First-principles data

Compound  Space group  System  Theory  Remark  Result
ZnIn₂SnO₆  Ibca, No. 73  temperature: 300  HSE06 hybrid DFT  -  κL along the highest-κL direction (BTE, HSE06, 300 K) 5.26 W/(m·K); mean phonon thermal conductivity κph at room temperature for isotopically pure material (Boltzmann transport, HSE06) 5.15 W/(m·K); HSE06-BTE ratio of four-phonon to total scattering for heat-conducting modes at room temperature 8.6 %; HSE06 BTE mean free path Λ50 at 50% thermal conductivity accumulation at room temperature 58.9 nm; lattice thermal conductivity κa at room temperature (Boltzmann transport, HSE06 hybrid functional) 5.06 W/(m·K); κ_lat along the b axis at room temperature from the phonon Boltzmann equation in HSE06 5.10 W/(m·K)
Ag2InGaO4  C2/m  temperature: 300  HSE06 hybrid DFT  -  κL along the highest-κL direction (BTE, HSE06, 300 K) 21.57 W/(m·K); mean phonon thermal conductivity κph at room temperature for isotopically pure material (Boltzmann transport, HSE06) 13.99 W/(m·K); HSE06-BTE ratio of four-phonon to total scattering for heat-conducting modes at room temperature 15.0 %; HSE06 BTE mean free path Λ50 at 50% thermal conductivity accumulation at room temperature 105.4 nm; lattice thermal conductivity κa at room temperature (Boltzmann transport, HSE06 hybrid functional) 20.87 W/(m·K); κ_lat along the b axis at room temperature from the phonon Boltzmann equation in HSE06 9.68 W/(m·K)
Mg₂InSbN₄  Pmn2₁, No. 31  -  HSE06 hybrid DFT  -  κL along the highest-κL direction (BTE, HSE06, 300 K) 62.71 W/(m·K)
Mg2GeO4  Imma  temperature: 300  HSE06 hybrid DFT  -  κL along the highest-κL direction (BTE, HSE06, 300 K) 20.99 W/(m·K); mean phonon thermal conductivity κph at room temperature for isotopically pure material (Boltzmann transport, HSE06) 19.22 W/(m·K); HSE06-BTE ratio of four-phonon to total scattering for heat-conducting modes at room temperature 2.7 %; HSE06 BTE mean free path Λ50 at 50% thermal conductivity accumulation at room temperature 121.7 nm; lattice thermal conductivity κa at room temperature (Boltzmann transport, HSE06 hybrid functional) 20.99 W/(m·K); κ_lat along the b axis at room temperature from the phonon Boltzmann equation in HSE06 17.85 W/(m·K)
GdAgTe₂  P-42₁m, No. 113  temperature: 300  HSE06 hybrid DFT  without scattering by spins  κL along the highest-κL direction (BTE, HSE06, 300 K) 1.02 W/(m·K); mean phonon thermal conductivity κph at room temperature for isotopically pure material (Boltzmann transport, HSE06) 1.02 W/(m·K); lattice thermal conductivity κa at room temperature (Boltzmann transport, HSE06 hybrid functional) 1.02 W/(m·K); κ_lat along the b axis at room temperature from the phonon Boltzmann equation in HSE06 1.02 W/(m·K); κL,c (300 K, BTE, HSE06) 1.01 W/(m·K)
AgCuInGaTe4  I-4  -  HSE06 hybrid DFT  -  κL along the highest-κL direction (BTE, HSE06, 300 K) 3.81 W/(m·K)
Tl2TiO3  Pnma  -  HSE06 hybrid DFT  -  κL along the highest-κL direction (BTE, HSE06, 300 K) 1.47 W/(m·K)
La₂N₂S  C2/c, No. 15  -  HSE06 hybrid DFT  -  κL along the highest-κL direction (BTE, HSE06, 300 K) 3.11 W/(m·K)
Y3InO6  Cmc21  temperature: 300  HSE06 hybrid DFT  -  κL along the highest-κL direction (BTE, HSE06, 300 K) 4.89 W/(m·K); mean phonon thermal conductivity κph at room temperature for isotopically pure material (Boltzmann transport, HSE06) 3.75 W/(m·K); HSE06-BTE ratio of four-phonon to total scattering for heat-conducting modes at room temperature 9.2 %; HSE06 BTE mean free path Λ50 at 50% thermal conductivity accumulation at room temperature 34.0 nm; lattice thermal conductivity κa at room temperature (Boltzmann transport, HSE06 hybrid functional) 3.21 W/(m·K); κ_lat along the b axis at room temperature from the phonon Boltzmann equation in HSE06 3.15 W/(m·K)
tetragonal PbVO₃  -  temperature: 300  HSE06 hybrid DFT  without scattering by spins  κL along the highest-κL direction (BTE, HSE06, 300 K) 13.00 W/(m·K); mean phonon thermal conductivity κph at room temperature for isotopically pure material (Boltzmann transport, HSE06) 10.96 W/(m·K); lattice thermal conductivity κa at room temperature (Boltzmann transport, HSE06 hybrid functional) 13.00 W/(m·K); κ_lat along the b axis at room temperature from the phonon Boltzmann equation in HSE06 13.00 W/(m·K); κL,c (300 K, BTE, HSE06) 6.79 W/(m·K)
Ba5Nb4O15  P-3m1  temperature: 300  HSE06 hybrid DFT  -  κL along the highest-κL direction (BTE, HSE06, 300 K) 2.34 W/(m·K); mean phonon thermal conductivity κph at room temperature for isotopically pure material (Boltzmann transport, HSE06) 2.07 W/(m·K); HSE06-BTE ratio of four-phonon to total scattering for heat-conducting modes at room temperature 10.8 %; HSE06 BTE mean free path Λ50 at 50% thermal conductivity accumulation at room temperature 11.0 nm; lattice thermal conductivity κa at room temperature (Boltzmann transport, HSE06 hybrid functional) 2.34 W/(m·K); κ_lat along the b axis at room temperature from the phonon Boltzmann equation in HSE06 2.34 W/(m·K)
MnPt₂Se₆  C2/m, No. 12  temperature: 300  HSE06 hybrid DFT  without scattering by electrons or spins, k-mesh untested  κL along the highest-κL direction (BTE, HSE06, 300 K) 6.51 W/(m·K); mean phonon thermal conductivity κph at room temperature for isotopically pure material (Boltzmann transport, HSE06) 3.54 W/(m·K); lattice thermal conductivity κa at room temperature (Boltzmann transport, HSE06 hybrid functional) 2.88 W/(m·K); κ_lat along the b axis at room temperature from the phonon Boltzmann equation in HSE06 6.51 W/(m·K); κL,c (300 K, BTE, HSE06) 1.06 W/(m·K)